Computed values

We ran r2SCAN molecular dynamics on the recoil ejection of C from the surface of bare 4H-SiC(11-20) (T = 0 K, cell area A = 1.07 nm², E_recoil = 17.77 eV, outward and ⊥ surface, C bound to 4 substrate Si atoms, height −1.56 Å relative to the topmost atom, single trajectory) and found that its kinetic energy of C along the surface normal at t = 37.7 fs is 2.48 eV, its kinetic energy of C along the surface normal at t = 45.92 fs is 1.53 eV, its kinetic energy of C along the surface normal at t = 58.26 fs is 0.84 eV and its kinetic energy of C along the surface normal at t = 72.76 fs is 0.64 eV.